formula  symmetry  system  method  remark  result
Ti3NiSi4  #26  +1% (001) biaxial strain  rSCAN  -  density of states within about 0.4 eV of the Fermi level 0.513 states/eV per atom; energy relative to the unstrained cell 1.972 meV/atom; mean in-plane stress, positive in tension 2.300 GPa
ordered RuGe0.75Si0.25  #146  +1% (11-20) biaxial strain  hybrid DFT (HSE06)  doubtful: the step to a band edge, which was taken from another method's bands, may not hold here  theoretical smallest direct gap 0.662 eV
B33 CuZr  -  -1.5% (100) biaxial strain  DFT (r2SCAN)  -  density of states within about 0.2 eV of the Fermi level 0.959 states/eV per atom; mean Fermi velocity 2.523 10⁵ m/s; energy relative to the unstrained cell 4.506 meV/atom; mean in-plane stress, positive in tension -2.539 GPa
TaNb5C6  #174  -1% (0001) biaxial strain  DFT (PBEsol)  -  volume 11.8 Å³/atom
ZrSnGeSi3N8  #160  -  DFT (PBEsol)  -  theoretical smallest direct gap 0.998 eV
ordered GaSe0.5S0.5  -  freestanding sheet  DFT (PBEsol)  -  mean distance to the nearest neighbour 2.396 Å; height between the outermost atoms 3.103 Å; lattice constant a 3.685 Å; lattice constant b 9.795 Å; mean distance from the Ga site to its 4 nearest neighbours 2.429 Å
ordered InSb0.25As0.75  #215  -  DFT (PBEsol)  -  lattice constant a 6.185 Å; density 5.655 g/cm³; mean distance to the nearest neighbour 2.665 Å; shortest distance from As to its first shell of neighbours 2.651 Å; longest distance from As to its first shell of neighbours 2.651 Å
Sc2GaN3  Cm  on the lattice of In2GaN3  DFT (PBE)  -  hole mass (harmonic mean over directions) 1.527 m_e